First-principles data

ωB97X-D3(BJ) predicts that gaseous CuS (name: copper monosulfide) has a Hirshfeld partial charge on copper of 0.36 e, a Hirshfeld partial charge on sulfur of -0.36 e, a Hirshfeld atomic spin population of copper of 0.09 and a Hirshfeld atomic spin population of sulfur of 0.91. ωB97X-D3(BJ) gives gaseous CuCl(PF3)⁺ (doublet, cation of: chloro(trifluorophosphine)copper) a Hirshfeld partial charge on copper of 0.56 e, a Hirshfeld partial charge on chlorine of 0.09 e, a Hirshfeld (stockholder) charge on the trifluorophosphane ligand of 0.35 e, a Hirshfeld atomic spin population of copper of 0.31, a Hirshfeld atomic spin population of chlorine of 0.67 and a Hirshfeld spin population on the trifluorophosphine ligand of 0.01. ωB97X-D3(BJ) predicts that gaseous Cu(OtBu) (name: (tert-butoxo)copper) has a Hirshfeld partial charge on copper of 0.42 e and a q_Hirshfeld(OtBu) of -0.42 e. ωB97X-D3(BJ) gives gaseous Cu(nacnac)(NH3)⁻ (doublet, in loosely held pieces, anion of: ammine(N,N'-dimethyl-2,4-pentanediiminato)copper) (remark: the ion is at best metastable) a Hirshfeld partial charge on copper of -0.24 e and a Hirshfeld atomic spin population of copper of 0.76. ωB97X-D3(BJ) gives gaseous Cu(OH)(Me-amd)⁻ (singlet, rearranged, anion of: (N,N'-dimethylacetamidinato)(hydroxo)copper) a Hirshfeld partial charge on copper of 0.23 e. ωB97X-D3(BJ) predicts that gaseous CuS⁻ (singlet, anion of: copper monosulfide) has a Hirshfeld partial charge on copper of -0.10 e and a Hirshfeld partial charge on sulfur of -0.90 e. ωB97X-D3(BJ) predicts that gaseous CuF(vtms)⁻ (doublet, anion of: fluoro(vinyltrimethylsilane)copper) has a Hirshfeld partial charge on copper of 0.25 e, a Hirshfeld partial charge on fluorine of -0.54 e, a Hirshfeld charge on the vinyltrimethylsilane ligand of -0.71 e, a Hirshfeld atomic spin population of copper of 0.25, a Hirshfeld atomic spin population of fluorine of 0.01 and a Hirshfeld spin population on the vinyltrimethylsilane ligand of 0.73. ωB97X-D3(BJ) predicts that gaseous Cu(NH2)⁺ (doublet, cation of: amidocopper) has a Hirshfeld partial charge on copper of 0.75 e, a q_Hirshfeld(NH2 ligand) of 0.25 e, a Hirshfeld atomic spin population of copper of 0.12 and an amido ligand spin population (Hirshfeld) of 0.88.